{"formula": "Ta adatom at a close-packed Mo(110) step", "xc": "RPBE", "remark": "the same calculation in r2SCAN+rVV10 missed its lab check on barriers", "terrace hopping barrier, upper terrace [eV]": 0.527, "hop barrier for an adatom attached at the step's foot, moving along the step [eV]": 0.608, "activation energy for hopping down over the step edge, starting at the upper edge [eV]": 1.595, "saddle-point energy for hopping down the step relative to the terrace-diffusion saddle point [eV]": 1.463, "activation energy for step descent via the exchange mechanism, starting at the upper edge [eV]": 0.681, "Ehrlich–Schwoebel barrier for exchange (step-descent saddle energy minus terrace saddle energy) [eV]": 0.548}
{"formula": "Ru adatom at a close-packed Ir(100) step", "xc": "r2SCAN+rVV10", "remark": "this method missed its lab check on barriers; functionals disagree on its spin", "terrace hopping barrier, upper terrace [eV]": 1.154, "hop barrier for an adatom attached at the step's foot, moving along the step [eV]": 0.935, "activation energy for hopping down over the step edge, starting at the upper edge [eV]": 1.491, "saddle-point energy for hopping down the step relative to the terrace-diffusion saddle point [eV]": 0.414, "activation energy for step descent via the exchange mechanism, starting at the upper edge [eV]": 1.320, "Ehrlich–Schwoebel barrier for exchange (step-descent saddle energy minus terrace saddle energy) [eV]": 0.243}
{"formula": "one Ir adatom at the triangular-microfaceted B step of the Rh(111) surface", "xc": "GGA-PBEsol", "remark": "the same calculation in r2SCAN+rVV10 missed its lab check on barriers; the adatom is metastable, as it's lower once it enters or rearranges the surface", "terrace hopping barrier, upper terrace [eV]": 0.271, "hop barrier for an adatom attached at the step's foot, moving along the step [eV]": 0.857, "activation energy for hopping down over the step edge, starting at the upper edge [eV]": 0.562, "saddle-point energy for hopping down the step relative to the terrace-diffusion saddle point [eV]": 0.308, "activation energy for step descent via the exchange mechanism, starting at the upper edge [eV]": 0.087, "Ehrlich–Schwoebel barrier for exchange (step-descent saddle energy minus terrace saddle energy) [eV]": -0.168}
{"formula": "a single Ta adatom at an A step (with a square microfacet) of Ru(0001)", "xc": "GGA-PBEsol", "remark": "the same calculation in r2SCAN+rVV10 missed its lab check on barriers", "terrace hopping barrier, upper terrace [eV]": 0.491, "hop barrier for an adatom attached at the step's foot, moving along the step [eV]": 0.971, "activation energy for hopping down over the step edge, starting at the upper edge [eV]": 1.202, "saddle-point energy for hopping down the step relative to the terrace-diffusion saddle point [eV]": 1.044, "activation energy for step descent via the exchange mechanism, starting at the upper edge [eV]": 0.348, "Ehrlich–Schwoebel barrier for exchange (step-descent saddle energy minus terrace saddle energy) [eV]": 0.190}
{"formula": "Al adatom at a close-packed Cu(100) step", "xc": "GGA-PBEsol", "remark": "the same calculation in r2SCAN+rVV10 missed its lab check on barriers", "terrace hopping barrier, upper terrace [eV]": 0.549, "hop barrier for an adatom attached at the step's foot, moving along the step [eV]": 0.345, "activation energy for hopping down over the step edge, starting at the upper edge [eV]": 0.768, "saddle-point energy for hopping down the step relative to the terrace-diffusion saddle point [eV]": 0.297, "activation energy for step descent via the exchange mechanism, starting at the upper edge [eV]": 0.408, "Ehrlich–Schwoebel barrier for exchange (step-descent saddle energy minus terrace saddle energy) [eV]": -0.063}
{"formula": "isolated Ru adatom at the A-type step (square microfacet) of Ag(111)", "xc": "RPBE", "remark": "the same calculation in r2SCAN+rVV10 missed its lab check on barriers; the adatom is metastable, as it's lower once it enters or rearranges the surface", "terrace hopping barrier, upper terrace [eV]": 0.064, "hop barrier for an adatom attached at the step's foot, moving along the step [eV]": 0.410, "activation energy for hopping down over the step edge, starting at the upper edge [eV]": 0.568, "saddle-point energy for hopping down the step relative to the terrace-diffusion saddle point [eV]": 0.549, "activation energy for step descent via the exchange mechanism, starting at the upper edge [eV]": 0.034, "Ehrlich–Schwoebel barrier for exchange (step-descent saddle energy minus terrace saddle energy) [eV]": 0.015}